NaI2O4F3 (C2/m)
functional: hybrid DFT (HSE06)
volume: 16.4 Å³ per atom

Re3SnAs6 (Cmce)
functional: r2SCANh
volume: 17.2 Å³ per atom

cubic NaNbN2 (#227)
functional: r2SCAN+rVV10
m_h* along the heaviest direction: 1.23 mₑ
VB1–VB2 splitting at the VBM: 0.00 eV
smallest vertical gap to the next band up among states near the conduction band edge: 0.00 eV
smallest separation ΔE_min to the next band for near-edge hole states: 0.00 eV

hexagonal ZnFe6O7 (#174)
functional: r2SCAN+U
volume: 11.8 Å³ per atom

monoclinic Bi2IrSe4Cl (#12)
functional: optB86b-vdW
total magnetic moment per atom: 0.00 μB/atom

MgZnSi (F-43m)
functional: DFT (r2SCAN)
theoretical density: 3.51 g/cc
E_hull (compound itself excluded from the hull): 78 meV per atom
N(E_F): 0.08 per eV per atom

Ba5Au2O8 (I4/mmm)
functional: DFT (r2SCAN)
volume: 17.5 Å³ per atom

cubic SrCaHg2 (#225), wavelength: 633, thickness: 10
functional: PBEsol, for the best-conducting or the mean polarisation
lowest plasmon energy (best-conducting or mean polarization): 3.79 eV

Tl2(BH4)Cl (R3m)
functional: DD-r2SCANH with spin-orbit coupling
DD-r2SCANH minimum direct gap minus fundamental gap: 0.01 eV

monoclinic Sr2CoO3 (#12)
functional: r2SCAN, averaged at 300 K
⟨m_h*⟩: 7.71 mₑ

orthorhombic MoNiB2 (#38)
functional: DFT (r2SCAN)
lowest principal value of ρ_e-ph at 300 K from the r2SCAN functional: 23.04 μΩ cm
resistivity anisotropy ρ_max/ρ_min (r2SCAN): 1.73
r2SCAN electron-phonon resistivity at 77 K in the Ziman approximation: 2.92 μΩ cm
phonon-limited temperature coefficient of resistivity α (300 K): 0.44 % per K
τ_Drude (300 K, r2SCAN): 11.8 fs
ħω_p (r²SCAN): 3.65 eV

orthorhombic BaIn2Br4 (#59)
functional: hybrid DFT (HSE06)
calculated min. direct gap: 2.16 eV

orthorhombic K2CuVSe4 (#70)
functional: DFT (r2SCAN)
formation enthalpy: -1.05 eV/atom

tetragonal BaIn3Ge (#107)
functional: DFT (r2SCAN)
volume: 28.7 Å³ per atom

hexagonal TlBaLaF6 (#174)
functional: DFT (r2SCAN)
theoretical density: 6.45 g/cc
energy of cohesion: 5.30 eV/atom

antiperovskite Ca3GeN
functional: r2SCAN+rVV10
remark: the magnetic order is undecided
total magnetic moment per atom: 0.10 μB/atom